DFT results

r2SCAN on HSE06 geometries predicts that a complex of Zr replacing Al and Ca replacing Al in corundum (Al2O3) (charge +1, spin 1/2, about C1 symmetry, nucleus: Ca with 6 O at 2.06 to 2.40 Å, part of the defect, 4.08 Å from the atom with the most spin) (remark: the isotropic part lacks core polarization) has a ⁴³Ca Fermi-contact hyperfine constant of -10.5 MHz and an anisotropic ⁴³Ca hyperfine constant b (A∥ = a + 2b) of -3.77 MHz.
r2SCAN+rVV10 gives the band of the antisymmetric Mo-O stretch of O bonded to three Mo (the lower in wavenumber of 2 such; one mode per cell) at the reacting site after the step OH* → O* + H* (earlier: OH is adsorbed alone) on Mo(110) with no preadsorbed species (in-plane cell area of 1.1 nm²) (remark: not checked against measurements; the product may have lower forms) an infrared intensity I⊥ (per cell, field perpendicular to the surface plane) of 0.0 km/mol.